otherwise bare β2(2×4)-reconstructed InAs(001) surface, reaction AsH2C(CH3)3(g) + CH3* → AsHC(CH3)3* + CH4(g) (exchange with a surface group; the molecule's H atom bonds to the surface group's C atom, and the rest of the molecule stays on the surface) at a surface In atom at the trench's edge, adjacent As-H group, surface supercell of 2.96 nm² / RPBE//r2SCAN+rVV10 (remark: not checked against measurements) / adsorption energy before reaction (negative if bound) 0.01 eV / ΔE_rxn from the separated reactants to the separated products -0.28 eV / reaction energy excluding product desorption (separated reactants to adsorbed products) -0.15 eV / E_des of the gaseous product -0.13 eV
α-cristobalite SiO2(101) with 4.9 single silanols per nm², reaction O-H* + MnCp2 → O-Mn(C5H5)* + CpH (first ligand exchange), 1.63 nm² cell / r2SCAN+rVV10 (remark: not checked against measurements) / adsorption energy before reaction (negative if bound) -1.10 eV / ΔE_rxn from the separated reactants to the separated products -0.36 eV / reaction energy at the most stable site found, from separated reactants to separated products -0.57 eV / reaction energy excluding product desorption (separated reactants to adsorbed products) -1.04 eV / E_des of the gaseous product 0.68 eV